First-principles data

Calculations on TaNb2AsO10 (P-4) with DFT-PBEsol yield a volumetric mass density of 5.410 g/cm³, a mean nearest-neighbour (NN) spacing of 1.780 angstrom, a length of lattice vector a of 6.768 angstrom, a c-axis lattice parameter of 4.031 angstrom and an average As-site bond length (4 nearest neighbors) of 1.716 angstrom.

With DFT-PBEsol, we obtain for fluorite IrO2 a volumetric mass density of 12.63 g/cm³. In the lab, IrO2 (tetragonal, P42/mnm) shows a density of 11.72 g/cm³.

Calculations on Pt2GeSi (P21) with DFT-PBE yield a volumetric mass density of 12.06 g/cm³, a mean nearest-neighbour (NN) spacing of 2.458 angstrom, a length of lattice vector a of 4.893 angstrom, a b lattice parameter of 4.653 angstrom, a c-axis lattice parameter of 6.027 angstrom and a β (conventional cell) of 99.87 deg.

With DFT-PBE, we obtain for GaAl2P3 (P3m1) a volumetric mass density of 2.874 g/cm³, a mean nearest-neighbour (NN) spacing of 2.382 angstrom, a length of lattice vector a of 3.894 angstrom, a c-axis lattice parameter of 9.533 angstrom and an average P-site bond length (4 nearest neighbors) of 2.384 angstrom.

Calculations on RhCu (Pm-3m) (at 12 gigapascals) with DFT-r2SCAN yield a volumetric mass density of 11.39 g/cm³, a mean nearest-neighbour (NN) spacing of 2.507 angstrom and a d_min(Rh–any atom) of 2.507 angstrom.

Calculations on Ta3VS10 (P4mm) with DFT-PBE yield a volumetric mass density of 3.242 g/cm³, a mean nearest-neighbour (NN) spacing of 2.297 angstrom, a length of lattice vector a of 6.422 angstrom, a c-axis lattice parameter of 11.36 angstrom and an average V-site bond length (5 nearest neighbors) of 2.280 angstrom.

Calculations on Fe2PAs (P-6m2) with DFT-PBE yield a volumetric mass density of 7.019 g/cm³, a mean nearest-neighbour (NN) spacing of 2.330 angstrom, a length of lattice vector a of 3.405 angstrom, a c-axis lattice parameter of 5.126 angstrom and an average Fe-site bond length (8 nearest neighbors) of 2.401 angstrom.

With DFT-PBEsol, we obtain for cubic GeTe a volumetric mass density of 6.449 g/cm³, a mean nearest-neighbour (NN) spacing of 2.954 angstrom, a length of lattice vector a of 5.908 angstrom and an average Ge-site bond length (6 nearest neighbors) of 2.954 angstrom. Measurements on it find a density of 6.14 g/cm³ (halite) and a = 6.012 Å (β, cubic).

Calculations on B2 MnPt (Pm-3m) with DFT (LDA) (remark: not the ground state) yield a volumetric mass density of 14.77 g/cm³, a mean nearest-neighbour (NN) spacing of 2.633 angstrom, a length of lattice vector a of 3.041 angstrom and an average Pt-site bond length (8 nearest neighbors) of 2.633 angstrom.

With DFT-PBEsol, we obtain for PdNi3Sn2Si2 (Pm) a volumetric mass density of 7.950 g/cm³, a mean nearest-neighbour (NN) spacing of 2.361 angstrom, a length of lattice vector a of 5.272 angstrom, a b lattice parameter of 3.631 angstrom, a c-axis lattice parameter of 6.285 angstrom and a β (conventional cell) of 90.31 deg.

Calculations on GaAlAsSb (P3m1) with rVV10 yield a volumetric mass density of 4.423 g/cm³, a mean nearest-neighbour (NN) spacing of 2.565 angstrom, a length of lattice vector a of 4.256 angstrom, a c-axis lattice parameter of 7.022 angstrom and an average As-site bond length (4 nearest neighbors) of 2.567 angstrom.

Calculations on NbN (P63mc) with DFT-r2SCAN yield a volumetric mass density of 6.766 g/cm³, a mean nearest-neighbour (NN) spacing of 1.973 angstrom, a length of lattice vector a of 3.175 angstrom, a c-axis lattice parameter of 6.011 angstrom and a d_min(Nb–any atom) of 1.973 angstrom. When NbN (B1 (NaCl), Fm-3m) is measured, the density is 8.43 g/cm³.

With PBE+D3(BJ), we obtain for HfZrI8 (P2) a volumetric mass density of 5.366 g/cm³, a mean nearest-neighbour (NN) spacing of 2.772 angstrom, a length of lattice vector a of 7.007 angstrom, a b lattice parameter of 8.349 angstrom, a c-axis lattice parameter of 7.164 angstrom and a β (conventional cell) of 108.4 deg.

With PBE+D3(BJ), we obtain for InS (F-43m) (at 1.5 gigapascals) a volumetric mass density of 4.194 g/cm³, a mean nearest-neighbour (NN) spacing of 2.663 angstrom and a d_min(In–any atom) of 2.663 angstrom. Experiment gives InS (orthorhombic, Pnnm) at ambient pressure a density of 5.2 g/cm³ (298 K).

With DFT-PBEsol, we obtain for MgCdSn2O4 (Pm) a volumetric mass density of 5.687 g/cm³, a mean nearest-neighbour (NN) spacing of 2.083 angstrom, a length of lattice vector a of 5.806 angstrom, a b lattice parameter of 3.477 angstrom, a c-axis lattice parameter of 6.339 angstrom and a β (conventional cell) of 91.55 deg.

With DFT-PBEsol, we obtain for ZnN2H4Se (P21) a volumetric mass density of 3.334 g/cm³, a mean nearest-neighbour (NN) spacing of 1.339 angstrom, a length of lattice vector a of 3.871 angstrom, a b lattice parameter of 6.386 angstrom, a c-axis lattice parameter of 7.214 angstrom and a β (conventional cell) of 99.89 deg. When ZnN2H4Se (hexagonal) is measured, the density is 2.63 g/cm³.

Calculations on HfPtSe4 (P2/m) with PBE+D3(BJ) yield a volumetric mass density of 8.520 g/cm³, a mean nearest-neighbour (NN) spacing of 2.574 angstrom, a length of lattice vector a of 5.895 angstrom, a b lattice parameter of 3.738 angstrom, a c-axis lattice parameter of 6.102 angstrom and a β (conventional cell) of 92.19 deg.

With DFT-PBE, we obtain for MgZnO2 (Cm) (ordered, space group Cm, 54% unlike pairs) a volumetric mass density of 4.116 g/cm³, a mean nearest-neighbour (NN) spacing of 1.990 angstrom, a length of lattice vector a of 10.46 angstrom, a b lattice parameter of 6.584 angstrom, a c-axis lattice parameter of 7.731 angstrom and a β (conventional cell) of 132.5 deg.

Calculations on Ga3Al5As8 (P3m1) (ordered, space group P3m1, 38% unlike pairs) with DFT-r2SCAN yield a volumetric mass density of 4.288 g/cm³, a mean nearest-neighbour (NN) spacing of 2.454 angstrom, a length of lattice vector a of 4.001 angstrom and a c-axis lattice parameter of 26.35 angstrom.

Calculations on TiSn3O8 (P2) with DFT-PBEsol yield a volumetric mass density of 6.390 g/cm³, a mean nearest-neighbour (NN) spacing of 1.987 angstrom, a length of lattice vector a of 4.705 angstrom, a b lattice parameter of 5.706 angstrom, a c-axis lattice parameter of 5.149 angstrom and a β (conventional cell) of 90.33 deg.

Calculations on PtNi3 (Cmmm) with DFT-PBEsol yield a volumetric mass density of 13.12 g/cm³, a mean nearest-neighbour (NN) spacing of 2.541 angstrom, a length of lattice vector a of 5.090 angstrom, a b lattice parameter of 7.089 angstrom, a c-axis lattice parameter of 2.603 angstrom and an average Pt-site bond length (12 nearest neighbors) of 2.552 angstrom.

With DFT-PBEsol, we obtain for GaAlNAs (P3m1) a volumetric mass density of 4.653 g/cm³, a mean nearest-neighbour (NN) spacing of 2.100 angstrom, a length of lattice vector a of 3.579 angstrom, a c-axis lattice parameter of 11.94 angstrom and an average As-site bond length (4 nearest neighbors) of 2.369 angstrom.

Calculations on Ba2LaRuO6 (P-1) (at 5 GPa) with DFT-PBE yield a volumetric mass density of 6.565 g/cm³, a mean nearest-neighbour (NN) spacing of 2.154 angstrom and a d_min(Ru–any atom) of 1.961 angstrom.

Calculations on YPtSn (F-43m) with DFT-r2SCAN yield a volumetric mass density of 9.227 g/cm³, a mean nearest-neighbour (NN) spacing of 2.866 angstrom, a length of lattice vector a of 6.618 angstrom and an average Y-site bond length (4 nearest neighbors) of 2.866 angstrom.